Within r2SCAN+rVV10, tetrakis(dimethylamido)hafnium adsorbed on a full inhibitor layer of 1,2-ethanedithiol (bound by ethanedithiol + OH* → C2H5S2* + H2O; 3.3 per nm²) on a-HfO2 with a surface OH coverage of 6.7 per nm² (A = 1.19 nm² per cell) (remark: not checked against measurements; one patch of a glass that a learned potential made) is found to have a molecular adsorption energy (negative if bound) of -0.86 eV.